Computed values

cubic Ba2MgTeO6 (Fm-3m, #225) | r2SCAN+rVV10 | total magnetic moment per atom 0.00 μB per atom
tetragonal Zr5RuSb2 (I4/mcm, #140) | DFT (PBEsol) | total magnetic moment per atom 0.00 μB per atom
monoclinic Ba2ZnGa (P21/m, #11) | r2SCAN meta-GGA (remark: the magnetic order is undecided) | total magnetic moment per atom 0.14 μB per atom
rhombohedral Ti5CO2N2 (R-3m, #166) | r2SCAN meta-GGA (remark: the magnetic order is undecided) | total magnetic moment per atom 0.00 μB per atom
tetragonal ordered InSb0.5P0.5 (P-4m2, #115) | r2SCAN meta-GGA | total magnetic moment per atom 0.00 μB per atom
orthorhombic Ca3Cu12NiSn16O48 (Fmm2, #42) | HSE06 hybrid DFT (remark: the magnetic order is undecided) | total magnetic moment per atom 0.12 μB per atom
rhombohedral Dy2Fe12Al5 (R3m, #160) | r2SCAN meta-GGA (remark: 4f moments left out) | total magnetic moment per atom 1.53 μB per atom
tetragonal La5SnSe4 (I4/m, #87) | r2SCAN+rVV10 | total magnetic moment per atom 0.00 μB per atom
Cd16Zn7SnSe16S8 (Pm) | HSEsol | total magnetic moment per atom 0.00 μB per atom
tetragonal CePt2Be2N (I4/mmm, #139) | r2SCAN meta-GGA (remark: the magnetic order is undecided) | total magnetic moment per atom 0.18 μB per atom
tetragonal La3Si (P42/n, #86) | DFT (PBEsol) | total magnetic moment per atom 0.00 μB per atom
orthorhombic BaPd3Sn (Imma, #74) | r2SCAN meta-GGA | total magnetic moment per atom 0.00 μB per atom
monoclinic NbPd2Te3 (P21/m, #11) | optB86b-vdW | total magnetic moment per atom 0.00 μB per atom
orthorhombic YRu2Si (Cmcm, #63) | r2SCAN meta-GGA | total magnetic moment per atom 0.00 μB per atom
tetragonal CuIn2PSe2 (I-4m2, #119) | HSE06 hybrid DFT | total magnetic moment per atom 0.00 μB per atom
tetragonal GeS2 (I-42d, #122) | r2SCAN+rVV10 | total magnetic moment per atom 0.00 μB per atom
Bi2InS4Cl (C2/m) | r2SCAN+rVV10 | total magnetic moment per atom 0.00 μB per atom
cubic Cd31WSe32 (Pm-3m, #221) | r2SCAN meta-GGA (remark: the magnetic order is undecided) | total magnetic moment per atom 0.00 μB per atom
CaMo5O8 (P21/c) | r2SCAN meta-GGA | total magnetic moment per atom 0.00 μB per atom
wurtz-kesterite Cu2ZnSnS4 | r2SCAN+rVV10 | total magnetic moment per atom 0.00 μB per atom
monoclinic LaCuTeS (P21/c, #14) | r2SCAN meta-GGA | total magnetic moment per atom 0.00 μB per atom
tetragonal PtGaSn (P4/nmm, #129) | r2SCAN+rVV10 | total magnetic moment per atom 0.00 μB per atom
monoclinic KHS2O7 (P21/c, #14) | r2SCAN meta-GGA | total magnetic moment per atom 0.00 μB per atom
V2Fe3Pt3 (P4/mmm) | r2SCAN meta-GGA (remark: the magnetic order is undecided) | total magnetic moment per atom 0.00 μB per atom